Simulation summary

tetragonal PuCl4 (plutonium chloride) (I41/amd) by DFT-LDA -> 1/α at 30.4 nm (TDDFT) 48.3 nm, 1/α at 58.4 nm (TDDFT) 9.1 nm, reflectance at a wavelength of 30.4 nm from time-dependent density functional theory 0.56 %, reflectance at a wavelength of 58.4 nm from time-dependent density functional theory 10.7 %, ratio of the absorption depth at 30.4 nm to that at 58.4 nm 5.3
Ti3CrNiH5 (Imm2) by r2SCAN meta-GGA -> volume 8.8 Å³/atom
Cu2Te3 (P-3m1) by r2SCAN+rVV10 -> magnetization M 0.00 μB/atom
orthorhombic Li2GeS3 (Cmc21) by r2SCAN, of the electrons alone -> RI 2.090, n_max − n_min 0.114
rhombohedral Y2SnCl2 (yttrium tin chloride) (R-3m) by r2SCAN+rVV10 -> volume 28.3 Å³/atom
monoclinic LiVWO6 (lithium vanadium tungsten oxide) (Cm) by r2SCAN+rVV10 -> magnetization M 0.00 μB/atom
BaIn2Pb2 (I4/mmm) by r2SCAN, from the optical spectrum -> free-carrier plasma frequency ωp 4.19 eV
MgZnSi2As4 (I-4) by TASK -> calculated direct–fundamental bandgap difference (TASK) 0.00 eV